compound & symmetry & case & method & remark & result \\
\hline
heavily hydrogen-doped β-Ga2O3 (C2/m) with dopants occupying 2.78% of the oxygen sites (1.6×10²¹ atoms/cm³) & - & neutral dopant in a periodic supercell, site coordinated by 3 Ga (1 tetrahedral), undoped r2SCAN lattice parameters, Cs site symmetry, without SOC & HSE06 on r2SCAN geometries & not checked against measurements; another form is close in energy, and other methods may prefer it & impurity scattering potential for electrons (rms matrix element times cell volume) at q = 0.67 Å⁻¹ and 1.21 eV from the conduction band edge 180 eV Å³ \\
antipolar Pbca-Hf0.5Zr0.5O2 with 6.25% of the host cations replaced by yttrium and 1.56% of the oxygen sites left vacant to compensate & - & Hf15Zr15Y2O63 SQS supercell, one configuration, matched to the polar phase's (001) plane at -3% biaxial strain, own lowest-energy orientation & r2SCAN meta-GGA & not checked against measurements & total energy difference with respect to the Pca2_1 ferroelectric film -80.1 meV per formula unit \\
wurtzite AlN & P63mc & Zn on Al's site next to interstitial H, charge 0, atom: N with 3 Al at 1.85 to 1.88 Å and 1 Zn at 1.94 Å, 1.9 Å from the defect & r2SCAN meta-GGA & - & ground-state q_Bader(N) -2.21 e; Bader charge difference Δq of N (defective minus pristine crystal) 0.20 e \\
gas-phase reaction Sn(OiPr)4 + H2S → Sn(OiPr)3(SH) + iPrOH & - & - & PBE0-D3(BJ) & not checked against measurements; the barrier from the reactants' complex may be much higher & Δ‡H (one step, 298 K, from separated reactants) -7.3 kJ mol⁻¹; ΔS^‡ of the elementary step at 298 K and 1 bar, vs. separated reactants -139 J/(mol K) \\
the reaction Ru(CH2CHCHCH2)* + O* → Ru* + CH2CHCHCH2O* on Ru(10-11) & - & - & optB88-vdW//rev-vdW-DF2 & this method puts whole depositions too far uphill & ΔE_rxn (species adsorbed separately) 0.72 eV \\
SeCl2⁺ formation from gas-phase SeOCl2 (e⁻ + SeOCl2 → SeCl2⁺ + O + 2e⁻) & - & - & ωB97M-V//ωB97X-D3(BJ) & not checked against measurements & thermochemical threshold at 0 K 12.78 eV \\
a-Al2O3 surface covered with fluorine at 7.2 atoms/nm² & - & MoO2Cl2 adsorbed on a full inhibitor layer of aniline (bound by aniline → aniline*; 0.9 per nm²), lateral cell area: 1.11 nm² & transition-state theory on rev-vdW-DF2//r2SCAN+rVV10 & not checked against measurements; one patch of a glass that a learned potential made; the slab has a lower form; with estimated vibrations & Arrhenius activation energy of molecular desorption at 400 °C 0.68 eV; 250 °C rate constant for desorption as the intact molecule, as log10(k/s⁻¹) 10.6; 400 °C rate constant for desorption as the intact molecule, as log10(k/s⁻¹) 12.1; 550 °C rate constant for desorption as the intact molecule, as log10(k/s⁻¹) 13.0 \\
alpha-quartz SiO2 & - & O-site vacancy, charge +2, atom: Si with 3 O at 1.54 to 1.56 Å, 2.2 Å from the defect & r2SCAN ΔSCF & such values missed their lab check; the frozen core may make Si's shifts 10 to 20% too large & ΔEB(Si 2p) relative to the perfect crystal 3.06 eV; initial-state Si 2p binding-energy shift with respect to the pristine crystal 3.05 eV; core-hole screening component of the silicon 2p XPS chemical shift vs. the defect-free crystal 0.01 eV \\
4H-SiC & P63mc & O on C's site next to P on Si's site, in its lowest form at each charge & r2SCAN meta-GGA & the pair may not be bound; not checked against measurements & relaxation volume for q = +3, EF at the VBM -0.8 Å^3; relaxation volume ΔV_rel of the +3 charge state, Fermi energy at the conduction band edge 0.3 Å^3; gradient of formation energy against tensile biaxial strain, (001) plane, charge +3, p-type limit (EF at VBM) -128 meV/%; minimum ∂E_form/∂ε over orientations, uniaxial tension along [100] with lateral relaxation, charge state +3, Fermi level at Ev -82 meV/%; maximum strain derivative of the defect formation energy over orientations, uniaxial tension along [100], charge state +3, Fermi level at the VBM 11 meV/% \\
wurtzite AlN co-doped with Ga (16.7% of cation sites) and La (16.7% of cation sites) & - & σ = 0, single SQS configuration, Al32Ga8La8N48 & HSE06 hybrid DFT & - & open-circuit longitudinal sound velocity along the c axis 8.30 km/s \\
Ga2O3 with an amorphous structure & - & Ga atom (bonded to 4 O and 1 H; to 5 O without the defect; 2.01 Å from the defect) at an O vacancy holding one H (charge +1; as H on metal; the missing O was bonded to 3 Ga; nearest metals Ga at 1.7 Å, Ga at 2.0 Å, Ga at 2.0 Å, Ga at 2.9 Å and Ga at 3.1 Å) & LAK on r2SCAN geometries & such values missed their lab check; a learned potential made the glass & NQCC C_Q for Ga-71 14.3 MHz \\
isolated neutral Zn–Te diatomic system & - & lowest-energy electronic solution found, interaction potential in units of the bare nucleus–nucleus Coulomb energy & scalar-relativistic r2SCAN & not checked against measurements & screening function at an interatomic distance of 0.7 Å 0.0229; screening function at an interatomic distance of 0.8 Å 0.0160; screening function at an interatomic distance of 0.9 Å 0.0109; screening function at an interatomic distance of 1 Å 0.00739; screening function at an interatomic distance of 1.1 Å 0.00502; screening function at an interatomic distance of 1.2 Å 0.00345 \\